Calculated properties

Compound  System  Method  Remark  Result
amorphous In-Zn-O with In:Zn = 1:3  Zn atom (bonded to 4 O; 3.74 Å from the defect) at interstitial H (charge -1; as H on metal; nearest metals Zn at 1.6 Å, Zn at 2.4 Å, Zn at 2.4 Å, Zn at 2.7 Å and Zn at 3.2 Å)  HSE06 on r2SCAN geometries  such values missed their lab check; a learned potential made the glass; usually not the lowest form at this charge; includes a lasting rearrangement of the glass  ⁶⁷Zn quadrupole coupling C_Q (eQV_zz/h) -14.2 MHz
amorphous In-Zn oxide (In:Zn = 1:2)  Zn atom (bonded to 4 O; 3.03 Å from the defect) at an O vacancy holding two H (charge 0; as two H on metals; the missing O was bonded to 2 In and 2 Zn; nearest metals In at 2.1 Å, Zn at 2.2 Å, Zn at 2.4 Å, In at 2.8 Å and Zn at 3.0 Å)  LAK on r2SCAN geometries  such values missed their lab check; a learned potential made the glass; includes a lasting rearrangement of the glass  ⁶⁷Zn quadrupole coupling C_Q (eQV_zz/h) 32.1 MHz
amorphous Ga-Zn-O with Ga:Zn = 1:5  Zn atom (bonded to 4 O at 1.96 to 2.14 Å), defect-free, quenched sample 7  DFT-r2SCAN  such values missed their lab check; a learned potential made the glass; the sign means little, as η is near 1  ⁶⁷Zn quadrupole coupling C_Q (eQV_zz/h) 21.4 MHz; quadrupolar asymmetry parameter η_Q 0.98
amorphous In-Zn oxide (In:Zn = 1:5)  Zn atom (bonded to 4 O; 3.47 Å from the defect) at an O vacancy holding one H (charge +1; as H on metal; the missing O was bonded to 1 In and 3 Zn; nearest metals Zn at 2.1 Å, Zn at 2.2 Å, Zn at 2.4 Å, In at 2.4 Å and Zn at 3.1 Å)  HSE06 on r2SCAN geometries  such values missed their lab check; a learned potential made the glass  ⁶⁷Zn quadrupole coupling C_Q (eQV_zz/h) -14.8 MHz
amorphous Ga-Zn-O with Ga:Zn = 1:1  Zn atom (bonded to 4 O; 3.03 Å from the defect) at an O vacancy (charge 0; the missing O was bonded to 4 Zn; nearest metals Zn at 1.8 Å, Zn at 1.8 Å, Zn at 1.9 Å, Zn at 3.0 Å and Ga at 3.3 Å)  DFT-r2SCAN  such values missed their lab check; a learned potential made the glass  ⁶⁷Zn quadrupole coupling C_Q (eQV_zz/h) -33.5 MHz; quadrupolar asymmetry parameter η_Q 0.66
amorphous Ga-Zn-O with Ga:Zn = 1:2  Zn atom (bonded to 5 O; 3.91 Å from the defect) at an O vacancy holding one H (charge -1; as H on metal; the missing O was bonded to 1 Ga and 3 Zn; nearest metals Ga at 1.7 Å, Zn at 1.9 Å, Zn at 2.1 Å, Zn at 2.3 Å and Ga at 3.5 Å)  LAK on r2SCAN geometries  such values missed their lab check; a learned potential made the glass; metals trap two of the electrons, and in HSE06 such forms are almost never as stable as charge +1  ⁶⁷Zn quadrupole coupling C_Q (eQV_zz/h) 23.0 MHz
amorphous In-Zn oxide (In:Zn = 1:1)  Zn atom (neighbours O at 1.92, 1.95 and 1.99 Å; H at 1.62 Å; nearest metal Zn at 2.92 Å; 1.62 Å from the defect) at an O vacancy holding two H (charge 0; as two H on metals; the missing O was bonded to 3 In and 1 Zn; nearest metals Zn at 1.9 Å, In at 2.1 Å, In at 2.2 Å, In at 2.8 Å and In at 3.0 Å)  LAK on r2SCAN geometries  such values missed their lab check; a learned potential made the glass  ⁶⁷Zn quadrupole coupling C_Q (eQV_zz/h) -20.6 MHz; quadrupolar asymmetry parameter η_Q 0.49
amorphous InGaZnO4 with a low mass density of 5.53 g cm⁻³  Zn atom (with a share of the trapped electrons; neighbours O at 1.98 and 1.98 Å; H at 1.94 Å; nearest metal Ga at 2.49 Å; 1.23 Å from the defect) at an O vacancy holding one H (charge -1; as H on metal; the missing O was bonded to 1 Ga and 2 Zn; nearest metals Zn at 1.2 Å, Zn at 1.8 Å, Ga at 1.9 Å, Zn at 3.3 Å and Ga at 3.8 Å)  HSE06 on r2SCAN geometries  such values missed their lab check; a learned potential made the glass; it may ionize in a larger cell; metals trap two of the electrons, and in HSE06 such forms are almost never as stable as charge +1  ⁶⁷Zn quadrupole coupling C_Q (eQV_zz/h) 19.4 MHz; quadrupolar asymmetry parameter η_Q 0.03
amorphous mixed oxide of indium, gallium and zinc in the atomic proportions 2:1:3  Zn atom (neighbours O at 1.89, 1.91 and 1.99 Å; H at 1.81 Å; nearest metal Ga at 2.96 Å; 1.8 Å from the defect) at an O vacancy holding one H (charge +1; as H on metal; the missing O was bonded to 2 In and 2 Zn; nearest metals Zn at 2.0 Å, In at 2.1 Å, In at 2.4 Å, Zn at 2.5 Å and Zn at 3.5 Å)  DFT-r2SCAN  such values missed their lab check; a learned potential made the glass  ⁶⁷Zn quadrupole coupling C_Q (eQV_zz/h) 29.3 MHz; quadrupolar asymmetry parameter η_Q 0.83
amorphous mixed oxide of indium, gallium and zinc in the atomic proportions 2:3:1  Zn atom (neighbours O at 2.05, 2.10, 2.12 and 2.14 Å; H at 1.74 Å; nearest metal Ga at 2.87 Å; 1.74 Å from the defect) at interstitial H (charge -1; as H on metal; nearest metals Zn at 1.7 Å, Zn at 2.0 Å, In at 2.4 Å, In at 2.8 Å and Ga at 3.6 Å)  DFT-r2SCAN  such values missed their lab check; a learned potential made the glass; usually not the lowest form at this charge; includes a lasting rearrangement of the glass  ⁶⁷Zn quadrupole coupling C_Q (eQV_zz/h) 12.8 MHz; quadrupolar asymmetry parameter η_Q 0.59
amorphous In-Zn-O with In:Zn = 2:1  Zn atom (bonded to 4 O; 3.70 Å from the defect) at interstitial H (charge -1; as H on metal; nearest metals Zn at 1.7 Å, In at 1.9 Å, In at 2.7 Å, In at 3.1 Å and In at 3.2 Å)  DFT-r2SCAN  such values missed their lab check; a learned potential made the glass; usually not the lowest form at this charge  ⁶⁷Zn quadrupole coupling C_Q (eQV_zz/h) -11.4 MHz; quadrupolar asymmetry parameter η_Q 0.77
amorphous Ga-Zn-O with Ga:Zn = 2:1  Zn atom (bonded to 4 O; 4.00 Å from the defect) at interstitial H (charge -1; as a hydroxyl; nearest metals Ga at 2.5 Å, Ga at 2.7 Å, Ga at 3.1 Å, Ga at 3.3 Å and Ga at 3.3 Å)  LAK on r2SCAN geometries  such values missed their lab check; a learned potential made the glass; metals trap two of the electrons; includes a lasting rearrangement of the glass  ⁶⁷Zn quadrupole coupling C_Q (eQV_zz/h) -17.8 MHz
amorphous mixed oxide of indium, gallium and zinc in the atomic proportions 1:4:1  Zn atom (bonded to 4 O; 3.58 Å from the defect) at interstitial H (charge -1; as H on metal; nearest metals Ga at 1.6 Å, Zn at 1.8 Å, Ga at 2.8 Å, Ga at 2.9 Å and In at 3.1 Å)  LAK on r2SCAN geometries  such values missed their lab check; a learned potential made the glass; usually not the lowest form at this charge; includes a lasting rearrangement of the glass  ⁶⁷Zn quadrupole coupling C_Q (eQV_zz/h) -23.0 MHz
amorphous In-Ga-Zn oxide (In:Ga:Zn = 5:1:6)  Zn atom (bonded to 5 O; to 6 O without the defect; 2.96 Å from the defect) at an O vacancy with one H 3.3 Å away (charge -1; as H on metal; the missing O was bonded to 2 In and 2 Zn; the metals nearest to the vacant site are In at 1.6 Å, Zn at 1.8 Å, Zn at 2.0 Å, Zn at 2.3 Å and Zn at 3.6 Å)  HSE06 on r2SCAN geometries  such values missed their lab check; a learned potential made the glass; it may ionize in a larger cell; metals trap two of the electrons, and in HSE06 such forms are almost never as stable as charge +1  ⁶⁷Zn quadrupole coupling C_Q (eQV_zz/h) 23.7 MHz
amorphous mixed oxide of indium, gallium and zinc in the atomic proportions 1:3:2  Zn atom (bonded to 4 O; 3.79 Å from the defect) at interstitial H (charge -1; as H on metal; nearest metals Zn at 1.6 Å, Ga at 1.9 Å, Ga at 2.7 Å, Zn at 2.7 Å and Zn at 3.6 Å)  LAK on r2SCAN geometries  such values missed their lab check; a learned potential made the glass; usually not the lowest form at this charge  ⁶⁷Zn quadrupole coupling C_Q (eQV_zz/h) 7.2 MHz
amorphous mixed oxide of indium, gallium and zinc in the atomic proportions 3:2:1  Zn atom (bonded to 4 O and 1 H; to 4 O without the defect; 2.08 Å from the defect) at interstitial H (charge -1; as H on metal; nearest metals In at 1.8 Å, Zn at 2.1 Å, Ga at 2.7 Å, Zn at 3.1 Å and Ga at 3.5 Å)  LAK on r2SCAN geometries  such values missed their lab check; a learned potential made the glass; usually not the lowest form at this charge  ⁶⁷Zn quadrupole coupling C_Q (eQV_zz/h) 23.9 MHz